Calculated properties

With DFT (PBEsol), we obtain for anatase TiO2 with 1 Gd for Ti and 1 F for O in 16 formula units (lowest arrangement found, stress-free, space group Pm) (remark: not checked against measurements; functionals give different space groups) a lowest zone-center optical phonon (48-atom cell, no LO-TO splitting) of 41 cm-1 and a highest zone-center optical phonon (48-atom cell, no LO-TO splitting) of 827 cm-1.
With DFT (PBEsol), we obtain for perovskite-type BaTiO3 in which lanthanum replaces 2 of the barium atoms and scandium replaces 2 of the titanium atoms in 8 formula units (one SQS realization, zero-stress geometry, s.g. Cm) (remark: not checked against measurements) a lowest zone-center optical phonon (40-atom cell, no LO-TO splitting) of 36 cm-1 and a highest zone-center optical phonon (40-atom cell, no LO-TO splitting) of 781 cm-1.